DFT results

At the PBEsol level, Co$_2$Cu$_5$(100) surface in #12 (film thickness 4.1 Å) shows a density of states within about 0.2 eV of the Fermi level of 0.806 states/eV per atom, a spin polarisation near the Fermi level of -53.42 % and a largest spin moment on one atom of 1.735 μB.
At the PBEsol level, BaZnIn$_3$ in #107 shows a density of states within about 0.2 eV of the Fermi level of 0.357 states/eV per atom.
According to PBEsol, a (110) film of LaYInGa (about 8 Å thick) has a density of states within about 0.2 eV of the Fermi level of 1.226 states/eV per atom.
According to WC, Zr$_2$TiN$_2$ in #12 has a density of states within about 0.2 eV of the Fermi level of 0.432 states/eV per atom.
At the rev-vdW-DF2 level, the (100) surface of MgAuZn2 in I-4m2 (12.2 Å film) shows a density of states within about 0.2 eV of the Fermi level of 0.274 states/eV per atom.
According to HSE06, Ti$_4$CoSn(101) surface in #124 (film thickness 4.0 Å) has a density of states within about 0.2 eV of the Fermi level of 0.516 states/eV per atom.
According to PBEsol, a (10-10) film of MgAl$_2$B$_6$ (~14 Å thick ({11-20} of the parent hexagonal lattice), outermost Al replaced by In) has a density of states within about 0.2 eV of the Fermi level of 0.170 states/eV per atom.
According to PBEsol, a (010) film of Sc$_3$Ta$_2$NbC$_6$ (~14 Å thick ({11-20} of the parent hexagonal lattice), outermost Sc replaced by Y) has a density of states within about 0.2 eV of the Fermi level of 0.215 states/eV per atom.
At the HSE06 level, TaV$_4$Ga$_3$(010) surface in #71 (film thickness 10.3 Å) shows a density of states within about 0.2 eV of the Fermi level of 0.581 states/eV per atom.
According to HSE06, Sc$_3$IrGa$_5$(10$\bar{1}$0) surface in #189 (film thickness 17.1 Å) has a density of states within about 0.2 eV of the Fermi level of 0.367 states/eV per atom.
At the HSE06 level, the (11-20) surface of VMoN2 in P-6m2 (7.0 Å film) shows a density of states within about 0.2 eV of the Fermi level of 0.294 states/eV per atom.
At the r2SCAN level, CuFe$_2$S$_3$(010) surface in #62 (film thickness 4.8 Å) shows a density of states within about 0.2 eV of the Fermi level of 0.586 states/eV per atom.
According to WC, Nb$_6$NiCu(100) surface in #139 (film thickness 9.3 Å) has a density of states within about 0.2 eV of the Fermi level of 1.046 states/eV per atom.
At the PBEsol level, the (001) surface of NiAu2 in C2/m (13.4 Å film) shows a density of states within about 0.2 eV of the Fermi level of 0.898 states/eV per atom, a spin polarisation near the Fermi level of -40.90 % and a largest spin moment on one atom of 0.324 μB.
According to r2SCAN, AgSn$_2$Bi(001) surface in #11 (film thickness 11.1 Å) has a density of states within about 0.2 eV of the Fermi level of 0.389 states/eV per atom.
At the SG4 level, the (11-20) surface of K2MgCoH6 in P-3m1 (11.5 Å film) shows a density of states within about 0.2 eV of the Fermi level of 0.305 states/eV per atom.
At the HSE06 level, La$_2$AgIn$_3$ in #156 shows a density of states within about 0.2 eV of the Fermi level of 0.128 states/eV per atom.
At the PBEsol level, D0a TiCu$_3$(100) surface (film thickness 6.4 Å) shows a density of states within about 0.2 eV of the Fermi level of 1.013 states/eV per atom.
At the r2SCAN level, the (100) surface of Cd4HgO5 in C2/m (19.3 Å film) shows a density of states within about 0.2 eV of the Fermi level of 0.058 states/eV per atom.
According to PBEsol, MgZn2-type YbCd$_2$(10$\bar{1}$0) surface (film thickness 5.1 Å) (remark: doubtful) has a density of states within about 0.2 eV of the Fermi level of 1.471 states/eV per atom.
According to r2SCAN, CaMgIn(001) surface in #62 (film thickness 17.5 Å) has a density of states within about 0.2 eV of the Fermi level of 0.699 states/eV per atom.
At the LDA (VWN) level, ZrAgZn$_2$ in #225 shows a density of states within about 0.2 eV of the Fermi level of 0.469 states/eV per atom and a mean Fermi velocity of 4.921 10⁵ m/s.
According to optB88-vdW, BaPtAl$_2$(11$\bar{2}$0) surface in #160 (film thickness 4.4 Å) has a density of states within about 0.2 eV of the Fermi level of 0.854 states/eV per atom.
According to v2-sregTM, the (100) surface of TiTaMo4 in Cmmm (4.4 Å film) has a density of states within about 0.2 eV of the Fermi level of 1.548 states/eV per atom.